Relaxed structures from a DFT study of a Ga vacancy near the interface of pseudomorphic Al0.25Ga0.75N on GaN(0001)

They can include metastable forms and reference structures, such as a clean host or a free molecule. Learned potentials proposed many of the starting structures, and made any amorphous part.

A periodic cell (Al20Ga139N160, charge +1), relaxed in r2SCAN:
319
Lattice="12.7344 0 0 0 11.0283 0 0 0 25.7721" pbc="T T T"
N 6.394 7.342 0.639
N 0.021 1.834 0.72
N 3.206 1.834 0.657
N 6.388 1.844 0.687
N 9.57 1.834 0.661
N 1.618 4.59 0.711
N 4.809 4.586 0.683
N 7.981 4.589 0.689
N 11.167 4.589 0.712
N 0.022 7.348 0.671
N 3.209 7.348 0.704
N 9.565 7.347 0.698
N 1.614 10.104 0.713
N 4.795 10.105 0.701
N 7.978 10.105 0.704
N 11.158 10.101 0.716
Ga 1.621 0.918 1.343
Ga 4.792 0.92 1.331
Ga 7.98 0.92 1.333
Ga 11.156 0.917 1.343
Ga 3.212 3.665 1.333
Ga 6.39 3.673 1.345
Ga 9.572 3.665 1.34
Ga 1.611 6.432 1.342
Ga 4.805 6.428 1.327
Ga 7.972 6.43 1.336
Ga 11.166 6.433 1.34
Ga 0.02 9.181 1.346
Ga 3.205 9.186 1.349
Ga 6.385 9.176 1.33
Ga 0.026 3.672 1.355
Ga 9.566 9.185 1.351
N 1.607 0.918 3.295
N 4.787 0.918 3.285
N 7.97 0.918 3.287
N 11.15 0.918 3.295
N 0.012 3.675 3.302
N 3.199 3.672 3.287
N 6.381 3.674 3.292
N 9.561 3.672 3.29
N 1.602 6.432 3.294
N 4.791 6.43 3.282
N 7.968 6.43 3.287
N 11.154 6.433 3.292
N 0.011 9.187 3.297
N 3.196 9.188 3.298
N 6.378 9.183 3.284
N 9.56 9.186 3.299
Ga 0.011 1.835 3.936
Ga 3.197 1.836 3.936
Ga 6.378 1.835 3.932
Ga 9.559 1.836 3.938
Ga 1.606 4.593 3.934
Ga 4.787 4.594 3.932
Ga 7.971 4.593 3.935
Ga 11.152 4.594 3.935
Ga 0.011 7.35 3.939
Ga 3.197 7.348 3.931
Ga 6.377 7.349 3.934
Ga 9.56 7.349 3.935
Ga 1.603 10.107 3.936
Ga 4.788 10.108 3.929
Ga 7.966 10.107 3.931
Ga 11.152 10.107 3.936
N 0.001 1.838 5.89
N 3.186 1.838 5.889
N 6.369 1.838 5.886
N 9.551 1.838 5.89
N 1.594 4.594 5.888
N 4.778 4.595 5.886
N 7.961 4.595 5.888
N 11.143 4.595 5.889
N 0.001 7.351 5.891
N 3.187 7.351 5.886
N 6.369 7.352 5.887
N 9.551 7.352 5.889
N 1.593 10.109 5.89
N 4.778 10.11 5.885
N 7.96 10.11 5.886
N 11.143 10.11 5.891
Ga 1.592 0.919 6.528
Ga 4.777 0.919 6.526
Ga 7.959 0.919 6.528
Ga 11.142 0.919 6.53
Ga 0 3.676 6.529
Ga 3.185 3.677 6.527
Ga 6.368 3.676 6.528
Ga 9.551 3.676 6.53
Ga 1.593 6.433 6.527
Ga 4.776 6.433 6.527
Ga 7.96 6.433 6.529
Ga 11.142 6.433 6.53
Ga 0 9.191 6.529
Ga 3.185 9.19 6.525
Ga 6.368 9.191 6.526
Ga 9.55 9.19 6.529
N 1.581 0.922 8.484
N 4.768 0.922 8.483
N 7.951 0.922 8.485
N 11.132 0.922 8.486
N 3.174 3.679 8.484
N 6.359 3.678 8.487
N 9.541 3.679 8.486
N 12.723 3.679 8.487
N 1.582 6.435 8.483
N 4.768 6.435 8.482
N 7.951 6.434 8.485
N 11.133 6.434 8.486
N 3.175 9.192 8.483
N 6.36 9.192 8.482
N 9.542 9.192 8.488
N 12.724 9.192 8.484
Ga 3.173 1.84 9.116
Ga 6.359 1.839 9.122
Ga 9.541 1.842 9.123
Ga 12.723 1.84 9.124
Ga 1.581 4.598 9.121
Ga 4.765 4.598 9.12
Ga 7.951 4.598 9.123
Ga 11.13 4.598 9.125
Ga 3.174 7.353 9.117
Ga 6.359 7.354 9.118
Ga 9.542 7.353 9.124
Ga 12.724 7.354 9.12
Ga 1.581 10.112 9.118
Ga 4.768 10.112 9.117
Ga 7.949 10.113 9.122
Ga 11.134 10.114 9.124
N 3.164 1.841 11.072
N 6.351 1.84 11.084
N 9.531 1.847 11.082
N 12.712 1.842 11.085
N 1.569 4.599 11.081
N 4.754 4.599 11.08
N 7.942 4.6 11.084
N 11.116 4.6 11.086
N 3.165 7.352 11.075
N 6.352 7.356 11.074
N 9.534 7.353 11.085
N 12.713 7.356 11.076
N 1.57 10.114 11.076
N 4.761 10.114 11.075
N 7.941 10.118 11.082
N 11.126 10.119 11.084
Ga 1.571 0.923 11.712
Ga 4.754 0.923 11.71
Ga 7.944 0.926 11.723
Ga 11.118 0.928 11.726
Ga 3.159 3.678 11.71
Ga 6.348 3.681 11.706
Ga 9.527 3.682 11.728
Ga 12.708 3.682 11.713
Ga 1.57 6.439 11.714
Ga 4.758 6.439 11.71
Ga 7.94 6.437 11.721
Ga 11.125 6.436 11.724
Ga 3.164 9.194 11.698
Ga 6.351 9.194 11.712
Ga 9.533 9.196 11.707
Ga 12.714 9.193 11.715
N 3.158 9.195 13.648
N 1.589 0.942 13.675
N 4.716 0.941 13.675
N 7.967 0.949 13.695
N 11.074 0.953 13.696
N 3.147 3.645 13.675
N 6.336 3.683 13.665
N 9.509 3.655 13.703
N 12.69 3.687 13.671
N 11.147 6.449 13.692
N 1.534 6.457 13.677
N 4.782 6.456 13.674
N 7.904 6.452 13.688
N 6.346 9.161 13.674
N 9.526 9.198 13.657
N 12.706 9.161 13.679
Al 3.151 1.841 14.27
Ga 6.335 1.84 14.283
Ga 12.705 1.846 14.297
Al 9.519 1.86 14.308
Ga 1.554 4.603 14.29
Ga 4.736 4.602 14.273
Ga 7.917 4.606 14.312
Ga 11.098 4.6 14.32
Ga 3.158 7.358 14.284
Al 6.343 7.359 14.277
Ga 9.527 7.361 14.299
Al 12.708 7.359 14.28
Ga 1.567 10.113 14.286
Ga 4.75 10.11 14.283
Ga 7.935 10.115 14.293
Ga 11.116 10.12 14.293
N 3.145 1.839 16.163
N 9.509 1.889 16.23
N 4.749 4.579 16.244
N 3.158 7.387 16.244
N 6.339 7.359 16.165
N 9.53 7.402 16.249
N 12.707 7.359 16.178
N 1.599 10.095 16.246
N 4.717 10.091 16.239
N 6.325 1.875 16.259
N 12.701 1.887 16.259
N 1.506 4.583 16.251
N 7.843 4.585 16.311
N 11.092 4.577 16.315
N 7.963 10.107 16.255
N 11.086 10.115 16.254
Ga 1.563 0.923 16.847
Ga 4.719 0.912 16.84
Ga 3.124 3.664 16.841
Al 6.281 3.668 16.811
Ga 1.56 6.443 16.848
Ga 4.76 6.445 16.839
Al 3.16 9.188 16.841
Ga 6.34 9.185 16.848
Ga 12.709 9.195 16.846
Ga 7.93 0.93 16.859
Ga 11.105 0.944 16.858
Ga 9.443 3.717 16.918
Al 12.684 3.684 16.862
Ga 7.923 6.463 16.902
Ga 11.119 6.457 16.861
Al 9.528 9.206 16.85
N 3.176 9.171 18.734
N 9.548 9.248 18.741
N 1.593 0.935 18.806
N 4.7 0.93 18.792
N 7.937 1.002 18.815
N 11.073 0.992 18.819
N 3.145 3.625 18.791
N 12.689 3.689 18.758
N 4.826 6.396 18.791
N 1.552 6.455 18.806
N 11.176 6.474 18.821
N 7.945 6.59 18.785
N 6.339 9.164 18.805
N 12.72 9.169 18.806
N 9.377 3.769 19.091
Ga 6.281 1.961 19.338
Ga 4.851 4.482 19.319
Al 3.152 1.831 19.397
Ga 12.722 1.855 19.427
Ga 1.584 4.601 19.41
Ga 3.198 7.33 19.399
Al 6.38 7.333 19.381
Al 0.007 7.373 19.412
Ga 9.538 7.387 19.386
Ga 1.596 10.1 19.408
Ga 4.755 10.106 19.402
Ga 7.931 10.121 19.399
Ga 11.132 10.13 19.411
Al 9.507 1.8 19.477
Ga 11.187 4.665 19.491
N 8.203 4.295 19.673
N 8.155 4.411 21.035
N 3.199 1.831 21.285
N 9.588 1.792 21.334
N 6.386 1.873 21.315
N 4.865 4.562 21.302
N 6.386 7.332 21.277
N 0.03 7.354 21.3
N 0.023 1.873 21.381
N 1.605 4.574 21.366
N 11.264 4.591 21.414
N 3.211 7.38 21.356
N 9.594 7.39 21.357
N 1.646 10.085 21.365
N 4.758 10.083 21.361
N 8.004 10.084 21.357
N 11.137 10.082 21.368
Al 6.386 3.647 21.887
Ga 3.228 3.66 21.948
Ga 4.801 6.417 21.942
Ga 7.992 6.522 21.919
Ga 1.624 0.913 21.976
Ga 4.783 0.917 21.951
Ga 7.97 0.908 21.969
Ga 11.183 0.893 21.998
Ga 9.707 3.609 21.986
Al 0.073 3.667 21.999
Ga 1.615 6.435 21.974
Ga 11.194 6.454 21.999
Ga 0.028 9.179 21.979
Al 3.203 9.181 21.968
Ga 6.378 9.182 21.962
Al 9.574 9.201 21.968
N 6.433 3.685 23.777
N 1.656 0.933 23.928
N 4.773 0.939 23.907
N 8.015 0.932 23.916
N 11.139 0.929 23.941
N 3.228 3.632 23.905
N 9.59 3.628 23.911
N 0.042 3.667 23.881
N 1.584 6.448 23.926
N 4.835 6.44 23.897
N 7.955 6.423 23.858
N 11.208 6.453 23.94
N 0.025 9.145 23.931
N 6.391 9.137 23.912
N 3.208 9.184 23.858
N 9.571 9.184 23.858
Ga 0.033 1.833 24.548
Al 3.214 1.834 24.533
Ga 6.396 1.845 24.509
Al 9.576 1.823 24.541
Ga 1.632 4.59 24.536
Ga 4.823 4.586 24.503
Ga 7.995 4.581 24.519
Ga 11.191 4.591 24.543
Al 6.388 7.337 24.514
Ga 3.213 7.35 24.527
Ga 9.579 7.351 24.525
Ga 1.623 10.101 24.537
Ga 4.796 10.103 24.524
Ga 7.982 10.099 24.53
Ga 11.163 10.095 24.544
Al 0.033 7.351 24.552

A periodic cell (Al20Ga139N160, charge +2, net moment 1 μB), relaxed in r2SCAN:
319
Lattice="12.7344 0 0 0 11.0283 0 0 0 25.7721" pbc="T T T"
N 9.549 1.87 0.638
N 0 1.858 0.707
N 3.184 1.856 0.669
N 6.367 1.869 0.695
N 1.589 4.613 0.714
N 4.782 4.611 0.701
N 7.956 4.615 0.69
N 11.136 4.609 0.688
N 0 7.371 0.67
N 3.183 7.374 0.721
N 6.368 7.375 0.671
N 9.549 7.374 0.71
N 1.594 10.127 0.715
N 4.774 10.132 0.72
N 7.96 10.134 0.718
N 11.14 10.131 0.712
Ga 1.595 0.94 1.346
Ga 4.773 0.946 1.346
Ga 11.133 0.947 1.335
Ga 7.967 0.951 1.335
Ga 3.184 3.689 1.343
Ga 9.548 3.691 1.337
Ga 12.728 3.694 1.348
Ga 11.146 6.45 1.337
Ga 4.782 6.454 1.346
Ga 7.954 6.455 1.343
Ga 12.733 9.204 1.345
Ga 6.37 3.698 1.355
Ga 1.584 6.454 1.35
Ga 3.182 9.211 1.364
Ga 6.368 9.207 1.351
Ga 9.552 9.211 1.357
N 1.595 0.932 3.296
N 4.777 0.934 3.295
N 7.962 0.936 3.287
N 11.138 0.934 3.288
N 3.186 3.686 3.294
N 6.369 3.689 3.299
N 9.549 3.687 3.288
N 12.733 3.689 3.296
N 1.591 6.445 3.298
N 4.779 6.444 3.295
N 7.957 6.443 3.293
N 11.144 6.443 3.289
N 0 9.2 3.295
N 3.185 9.202 3.308
N 6.368 9.2 3.299
N 9.551 9.201 3.302
Ga -0.001 1.849 3.93
Ga 3.186 1.85 3.94
Ga 6.37 1.85 3.937
Ga 9.551 1.851 3.937
Ga 1.593 4.605 3.934
Ga 4.777 4.606 3.938
Ga 7.961 4.606 3.937
Ga 11.141 4.606 3.933
Ga -0.001 7.362 3.936
Ga 3.186 7.361 3.938
Ga 6.369 7.362 3.941
Ga 9.552 7.361 3.933
Ga 1.591 10.121 3.936
Ga 4.778 10.123 3.938
Ga 7.96 10.124 3.933
Ga 11.144 10.123 3.931
N 0.002 1.84 5.885
N 3.188 1.842 5.894
N 6.37 1.842 5.893
N 9.551 1.842 5.892
N 1.596 4.597 5.889
N 4.779 4.597 5.893
N 7.961 4.597 5.892
N 11.143 4.597 5.887
N 0.001 7.355 5.888
N 3.188 7.354 5.892
N 6.37 7.354 5.894
N 9.552 7.354 5.888
N 1.594 10.112 5.889
N 4.779 10.114 5.892
N 7.961 10.115 5.888
N 11.145 10.113 5.885
Ga 1.593 0.921 6.521
Ga 4.78 0.922 6.529
Ga 7.96 0.921 6.529
Ga 11.145 0.92 6.521
Ga 0.002 3.677 6.52
Ga 3.187 3.68 6.528
Ga 6.37 3.678 6.531
Ga 9.552 3.679 6.527
Ga 1.593 6.435 6.522
Ga 4.778 6.433 6.529
Ga 7.962 6.434 6.528
Ga 11.144 6.435 6.521
Ga 0.001 9.192 6.522
Ga 3.186 9.193 6.524
Ga 6.37 9.193 6.523
Ga 9.553 9.193 6.521
N 1.595 0.913 8.478
N 4.783 0.914 8.49
N 7.959 0.913 8.49
N 11.147 0.911 8.477
N 0.003 3.67 8.479
N 3.191 3.673 8.489
N 6.371 3.67 8.496
N 9.552 3.672 8.487
N 1.594 6.428 8.479
N 4.779 6.423 8.49
N 7.963 6.423 8.488
N 11.146 6.428 8.477
N 0.003 9.184 8.479
N 3.187 9.184 8.484
N 6.372 9.183 8.481
N 9.554 9.183 8.48
Ga 0.003 1.83 9.108
Ga 3.185 1.83 9.106
Ga 6.372 1.833 9.125
Ga 9.558 1.829 9.106
Ga 1.594 4.591 9.108
Ga 4.782 4.588 9.126
Ga 7.962 4.587 9.124
Ga 11.148 4.592 9.109
Ga 0.002 7.346 9.11
Ga 3.185 7.345 9.111
Ga 6.372 7.346 9.11
Ga 9.557 7.345 9.11
Ga 1.593 10.103 9.11
Ga 4.781 10.1 9.111
Ga 7.963 10.098 9.112
Ga 11.147 10.102 9.111
N 0.004 1.821 11.068
N 3.185 1.822 11.066
N 6.373 1.827 11.105
N 9.561 1.819 11.064
N 1.598 4.584 11.069
N 4.787 4.58 11.108
N 7.962 4.578 11.103
N 11.149 4.586 11.069
N 0.002 7.338 11.069
N 3.186 7.336 11.075
N 6.374 7.34 11.071
N 9.557 7.334 11.071
N 1.592 10.096 11.072
N 4.785 10.09 11.075
N 7.963 10.087 11.077
N 11.148 10.092 11.073
Ga 1.593 0.903 11.701
Ga 4.767 0.896 11.691
Ga 7.979 0.893 11.691
Ga 11.151 0.899 11.701
Ga 0.005 3.66 11.688
Ga 3.177 3.655 11.692
Ga 6.376 3.661 11.728
Ga 9.571 3.653 11.691
Ga 1.591 6.42 11.702
Ga 4.782 6.435 11.7
Ga 7.966 6.43 11.699
Ga 11.148 6.421 11.709
Ga 0.003 9.172 11.705
Ga 3.183 9.177 11.69
Ga 6.373 9.171 11.711
Ga 9.56 9.168 11.7
N 0.009 3.651 13.639
N 3.182 9.172 13.646
N 1.627 0.917 13.668
N 4.736 0.898 13.664
N 8.012 0.894 13.659
N 11.123 0.906 13.665
N 3.175 3.616 13.663
N 9.581 3.608 13.655
N 1.562 6.43 13.67
N 7.938 6.441 13.67
N 11.172 6.432 13.679
N 4.812 6.453 13.677
N 0.004 9.133 13.671
N 6.374 9.123 13.687
N 9.561 9.153 13.66
N 6.378 3.652 13.787
Ga 6.377 1.729 14.216
Ga 4.716 4.615 14.224
Ga 8.053 4.608 14.237
Ga 0.003 1.815 14.279
Al 3.18 1.813 14.262
Al 9.571 1.808 14.263
Ga 1.582 4.577 14.276
Ga 11.166 4.574 14.284
Al 0 7.333 14.27
Ga 3.172 7.344 14.277
Al 6.386 7.325 14.293
Ga 9.557 7.324 14.312
Ga 1.589 10.092 14.277
Ga 4.775 10.069 14.278
Ga 7.976 10.067 14.285
Ga 11.149 10.083 14.287
N 9.56 1.796 16.147
N 0.003 1.847 16.239
N 3.197 1.819 16.166
N 6.377 1.811 16.227
Al 6.386 3.643 16.21
N 7.974 4.536 16.23
N 1.578 4.555 16.239
N 4.801 4.571 16.237
N 11.193 4.555 16.227
N 0 7.329 16.169
N 6.4 7.298 16.216
N 3.187 7.371 16.242
N 11.106 10.046 16.249
N 1.625 10.074 16.24
N 4.756 10.06 16.247
N 7.999 10.051 16.25
N 9.518 7.319 16.301
Ga 1.596 0.903 16.84
Ga 4.768 0.891 16.818
Ga 7.999 0.885 16.815
Ga 11.141 0.886 16.846
Ga 3.188 3.646 16.826
Al 0.008 3.651 16.835
Ga 1.583 6.416 16.836
Ga 4.778 6.433 16.832
Ga 0.003 9.159 16.844
Al 3.179 9.176 16.829
Ga 6.381 9.152 16.845
Ga 9.593 3.617 16.902
Ga 7.948 6.322 16.928
Ga 11.157 6.398 16.851
Al 9.553 9.136 16.854
N 0.055 3.657 18.723
N 3.18 9.2 18.726
N 1.65 0.94 18.798
N 4.762 0.935 18.788
N 8.023 0.894 18.779
N 11.13 0.867 18.802
N 9.701 3.536 18.76
N 3.245 3.637 18.792
N 1.566 6.441 18.799
N 11.191 6.428 18.808
N 4.791 6.484 18.796
N 0.016 9.13 18.803
N 6.379 9.124 18.811
N 9.544 9.102 18.751
N 7.868 6.258 19.051
Al 3.193 1.838 19.416
Al 9.594 1.844 19.38
Ga 12.733 1.831 19.393
Ga 1.571 4.591 19.413
Ga 11.144 4.55 19.372
Al 0.003 7.339 19.411
Ga 3.135 7.396 19.418
Ga 8.002 10.037 19.422
Ga 1.586 10.116 19.41
Ga 4.76 10.063 19.415
Ga 11.148 10.063 19.413
Ga 6.412 1.513 19.497
Ga 4.585 4.763 19.512
Ga 9.589 7.277 19.474
Al 6.322 7.36 19.471
N 7.488 4.989 19.695
N 7.82 4.794 21.087
N 3.183 1.863 21.293
N 6.377 1.921 21.332
N 9.544 1.861 21.273
N 11.189 4.609 21.341
N 0.005 7.37 21.297
N 6.332 7.419 21.332
N 0.001 1.895 21.352
N 1.562 4.595 21.363
N 4.775 4.619 21.376
N 3.177 7.419 21.366
N 9.57 7.429 21.4
N 1.623 10.111 21.363
N 4.738 10.131 21.362
N 7.992 10.118 21.37
N 11.113 10.109 21.368
Ga 9.566 3.711 21.843
Al 6.351 3.736 21.903
Ga 1.586 0.938 21.976
Ga 8.002 0.947 21.991
Ga 11.144 0.945 21.966
Ga 4.741 0.952 21.996
Ga 3.15 3.674 22.004
Al 12.73 3.691 21.966
Ga 1.579 6.457 21.987
Ga 4.766 6.501 22.023
Ga 11.165 6.454 21.988
Ga 7.947 6.561 21.991
Ga 0.001 9.199 21.982
Al 3.174 9.221 21.986
Ga 6.357 9.242 22.005
Al 9.566 9.227 21.994
N 6.381 3.718 23.788
N 9.519 3.681 23.826
N 1.628 0.963 23.923
N 4.745 0.973 23.925
N 7.988 0.968 23.919
N 11.104 0.969 23.915
N 3.184 3.659 23.935
N 12.732 3.699 23.854
N 1.557 6.476 23.931
N 4.805 6.482 23.946
N 7.919 6.486 23.917
N 11.179 6.479 23.93
N -0.001 9.174 23.93
N 3.186 9.217 23.869
N 6.365 9.185 23.941
N 9.547 9.222 23.874
Ga 6.371 1.884 24.524
Al 9.548 1.881 24.512
Ga 12.733 1.867 24.535
Ga 1.579 4.617 24.546
Ga 4.785 4.616 24.532
Ga 7.956 4.625 24.52
Ga 11.134 4.614 24.509
Ga 9.558 7.386 24.542
Ga 1.593 10.131 24.544
Ga 11.14 10.138 24.541
Al 3.178 1.86 24.555
Al 0 7.377 24.553
Ga 3.173 7.386 24.556
Al 6.364 7.385 24.559
Ga 4.768 10.135 24.554
Ga 7.964 10.136 24.552

A periodic cell (Al20Ga139N160, charge +2, net moment 1 μB), relaxed in r2SCAN:
319
Lattice="12.7344 0 0 0 11.0283 0 0 0 25.7721" pbc="T T T"
N 6.394 7.332 0.636
N 0.019 1.826 0.721
N 3.203 1.826 0.67
N 6.386 1.833 0.697
N 9.569 1.825 0.668
N 1.613 4.582 0.716
N 4.804 4.577 0.691
N 7.976 4.579 0.688
N 11.162 4.58 0.71
N 0.019 7.339 0.669
N 3.206 7.34 0.71
N 9.56 7.335 0.688
N 1.612 10.096 0.716
N 4.794 10.094 0.711
N 7.976 10.093 0.712
N 11.156 10.091 0.716
Ga 4.791 0.91 1.341
Ga 7.98 0.909 1.341
Ga 11.154 0.907 1.348
Ga 3.207 3.659 1.343
Ga 9.568 3.657 1.341
Ga 1.606 6.425 1.347
Ga 4.805 6.421 1.331
Ga 7.971 6.419 1.336
Ga 11.161 6.425 1.337
Ga 0.018 9.171 1.347
Ga 6.386 9.163 1.337
Ga 1.616 0.909 1.351
Ga 0.019 3.664 1.359
Ga 6.389 3.665 1.352
Ga 3.202 9.178 1.357
Ga 9.566 9.17 1.35
N 1.607 0.913 3.299
N 4.788 0.913 3.292
N 7.97 0.912 3.291
N 11.151 0.912 3.297
N 0.012 3.669 3.304
N 3.199 3.667 3.293
N 6.38 3.668 3.297
N 9.56 3.667 3.291
N 1.603 6.426 3.296
N 4.792 6.424 3.284
N 7.968 6.423 3.287
N 11.153 6.427 3.289
N 0.012 9.181 3.296
N 3.196 9.182 3.302
N 6.378 9.175 3.289
N 9.561 9.179 3.297
Ga 0.011 1.83 3.935
Ga 3.197 1.831 3.94
Ga 6.379 1.83 3.935
Ga 9.56 1.831 3.938
Ga 1.606 4.588 3.935
Ga 4.788 4.589 3.935
Ga 7.971 4.588 3.935
Ga 11.151 4.589 3.933
Ga 0.01 7.344 3.935
Ga 3.198 7.342 3.932
Ga 6.379 7.342 3.936
Ga 9.56 7.342 3.933
Ga 1.602 10.102 3.936
Ga 4.789 10.102 3.932
Ga 7.968 10.101 3.93
Ga 11.153 10.101 3.933
N 0.004 1.835 5.888
N 3.19 1.837 5.894
N 6.372 1.837 5.89
N 9.554 1.836 5.892
N 1.598 4.592 5.89
N 4.782 4.592 5.89
N 7.963 4.592 5.89
N 11.145 4.592 5.888
N 0.004 7.349 5.888
N 3.191 7.348 5.888
N 6.372 7.347 5.89
N 9.554 7.348 5.887
N 1.596 10.107 5.889
N 4.782 10.109 5.887
N 7.963 10.108 5.886
N 11.147 10.107 5.887
Ga 1.595 0.917 6.523
Ga 4.782 0.918 6.526
Ga 7.962 0.917 6.526
Ga 11.147 0.916 6.522
Ga 0.003 3.674 6.522
Ga 3.189 3.676 6.527
Ga 6.372 3.674 6.529
Ga 9.554 3.675 6.526
Ga 1.595 6.431 6.521
Ga 4.779 6.429 6.526
Ga 7.964 6.429 6.526
Ga 11.146 6.431 6.521
Ga 0.003 9.188 6.522
Ga 3.188 9.188 6.52
Ga 6.372 9.189 6.519
Ga 9.555 9.188 6.521
N 1.587 0.923 8.48
N 4.777 0.925 8.488
N 7.954 0.924 8.487
N 11.141 0.923 8.479
N 3.183 3.682 8.489
N 6.365 3.679 8.494
N 9.545 3.681 8.487
N 12.731 3.678 8.481
N 1.587 6.436 8.478
N 4.772 6.432 8.487
N 7.958 6.432 8.486
N 11.141 6.436 8.477
N 3.181 9.194 8.479
N 6.366 9.194 8.476
N 9.549 9.194 8.48
N 12.731 9.193 8.479
Ga 3.178 1.84 9.107
Ga 6.366 1.843 9.125
Ga 9.551 1.841 9.108
Ga 12.73 1.841 9.114
Ga 1.585 4.601 9.11
Ga 4.774 4.597 9.123
Ga 7.955 4.597 9.123
Ga 11.14 4.601 9.11
Ga 3.177 7.355 9.106
Ga 6.365 7.358 9.104
Ga 9.552 7.355 9.108
Ga 12.73 7.356 9.109
Ga 1.586 10.113 9.109
Ga 4.774 10.111 9.106
Ga 7.956 10.112 9.108
Ga 11.142 10.115 9.111
N 3.17 1.844 11.067
N 9.546 1.846 11.068
N 12.722 1.847 11.078
N 6.361 1.851 11.107
N 1.577 4.606 11.074
N 4.769 4.6 11.103
N 7.946 4.601 11.102
N 11.131 4.606 11.071
N 3.169 7.359 11.068
N 6.359 7.365 11.062
N 9.549 7.359 11.069
N 12.723 7.36 11.069
N 1.578 10.12 11.071
N 4.768 10.117 11.068
N 7.951 10.119 11.07
N 11.138 10.123 11.073
Ga 1.577 0.927 11.703
Ga 4.754 0.922 11.691
Ga 7.967 0.922 11.699
Ga 11.133 0.929 11.712
Ga 3.157 3.678 11.691
Ga 6.359 3.687 11.727
Ga 9.552 3.679 11.698
Ga 12.717 3.686 11.7
Ga 1.576 6.444 11.702
Ga 11.136 6.439 11.709
Ga 4.764 6.458 11.686
Ga 7.952 6.458 11.69
Ga 3.17 9.2 11.686
Ga 6.359 9.202 11.696
Ga 9.547 9.199 11.688
Ga 12.724 9.196 11.703
N 3.163 9.208 13.641
N 9.546 9.206 13.639
N 4.717 0.94 13.663
N 7.997 0.941 13.675
N 1.602 0.951 13.671
N 11.092 0.957 13.685
N 3.141 3.649 13.664
N 9.546 3.65 13.669
N 12.703 3.69 13.662
N 1.542 6.462 13.671
N 4.784 6.485 13.655
N 7.92 6.488 13.653
N 11.16 6.451 13.679
N 6.354 9.174 13.662
N 12.718 9.166 13.67
N 6.351 3.694 13.785
Ga 6.355 1.772 14.223
Ga 4.683 4.652 14.214
Ga 8.017 4.663 14.237
Al 3.158 1.846 14.263
Al 9.543 1.862 14.294
Ga 12.717 1.851 14.288
Ga 1.55 4.612 14.283
Ga 11.12 4.605 14.313
Ga 3.153 7.378 14.272
Al 6.354 7.375 14.258
Ga 9.55 7.377 14.283
Al 12.715 7.366 14.27
Ga 1.57 10.124 14.276
Ga 4.756 10.109 14.274
Ga 7.956 10.105 14.277
Ga 11.132 10.126 14.281
N 6.34 7.373 16.143
N 3.169 1.856 16.167
N 6.357 1.867 16.237
N 9.525 1.89 16.215
Al 6.345 3.703 16.21
N 4.75 4.608 16.226
N 7.915 4.631 16.23
N 3.159 7.407 16.236
N 9.546 7.408 16.226
N 12.713 7.365 16.169
N 1.605 10.112 16.238
N 4.729 10.114 16.238
N 7.979 10.101 16.239
N 11.1 10.12 16.24
N 12.717 1.894 16.252
N 1.519 4.59 16.252
N 11.101 4.575 16.303
Ga 1.575 0.936 16.842
Ga 4.748 0.937 16.824
Ga 7.964 0.919 16.832
Ga 3.141 3.681 16.818
Ga 1.562 6.457 16.836
Ga 4.767 6.475 16.808
Al 3.164 9.213 16.823
Ga 6.353 9.194 16.838
Al 9.549 9.201 16.837
Ga 12.718 9.201 16.838
Ga 11.124 0.943 16.852
Ga 9.449 3.713 16.93
Al 12.686 3.688 16.856
Ga 7.934 6.49 16.901
Ga 11.123 6.456 16.851
N 3.17 9.224 18.72
N 9.587 9.225 18.724
N 8.009 0.912 18.793
N 1.627 0.966 18.803
N 4.754 0.99 18.792
N 11.104 0.973 18.811
N 3.163 3.655 18.788
N 12.665 3.691 18.753
N 1.551 6.467 18.8
N 4.792 6.486 18.772
N 11.175 6.465 18.807
N 7.922 6.626 18.759
N 0.003 9.171 18.799
N 6.332 9.191 18.798
N 9.359 3.682 19.051
Al 3.178 1.853 19.419
Ga 12.729 1.858 19.427
Ga 1.509 4.617 19.413
Ga 3.145 7.414 19.404
Al 6.397 7.361 19.378
Ga 9.527 7.358 19.372
Al 12.724 7.373 19.409
Ga 7.983 10.035 19.399
Ga 1.584 10.13 19.412
Ga 4.752 10.098 19.413
Ga 11.147 10.121 19.413
Ga 6.413 1.571 19.508
Al 9.544 1.787 19.469
Ga 11.103 4.651 19.474
Ga 4.496 4.788 19.493
N 8.071 3.994 19.692
N 8.066 4.375 21.088
N 3.204 1.828 21.296
N 9.589 1.772 21.331
N 4.851 4.559 21.326
N 0.025 7.342 21.294
N 6.383 7.327 21.27
N 9.591 7.375 21.341
N 6.385 1.821 21.369
N 0.022 1.866 21.377
N 1.592 4.567 21.361
N 11.226 4.57 21.4
N 3.205 7.378 21.354
N 1.643 10.083 21.363
N 4.755 10.076 21.362
N 8.01 10.062 21.355
N 11.136 10.069 21.367
Ga 8 6.418 21.843
Al 6.412 3.629 21.896
Ga 1.612 0.907 21.986
Ga 4.757 0.89 22.003
Ga 8.014 0.87 22.014
Ga 11.183 0.88 22.002
Ga 3.192 3.639 21.994
Ga 9.659 3.596 21.989
Al 0.041 3.661 21.995
Ga 1.602 6.431 21.982
Ga 11.178 6.437 21.988
Ga 4.812 6.454 21.984
Ga 0.022 9.168 21.982
Al 3.194 9.18 21.981
Ga 6.387 9.162 21.971
Al 9.577 9.167 21.97
N 6.411 3.665 23.782
N 7.948 6.399 23.825
N 1.652 0.925 23.931
N 4.763 0.924 23.933
N 8.016 0.915 23.939
N 11.136 0.917 23.942
N 3.216 3.622 23.923
N 9.579 3.612 23.916
N 0.032 3.659 23.875
N 1.581 6.439 23.927
N 4.829 6.432 23.913
N 11.203 6.439 23.93
N 0.023 9.135 23.929
N 6.389 9.126 23.915
N 3.205 9.175 23.863
N 9.569 9.17 23.857
Ga 6.393 1.833 24.527
Ga 1.614 4.583 24.549
Ga 4.819 4.574 24.519
Ga 7.985 4.572 24.517
Ga 11.178 4.581 24.541
Ga 3.203 7.343 24.542
Al 6.401 7.321 24.511
Ga 9.564 7.328 24.51
Ga 1.616 10.092 24.545
Ga 4.795 10.083 24.544
Ga 7.984 10.077 24.545
Ga 11.159 10.082 24.546
Ga 0.026 1.826 24.553
Al 3.204 1.821 24.556
Al 9.579 1.813 24.555
Al 0.023 7.34 24.552
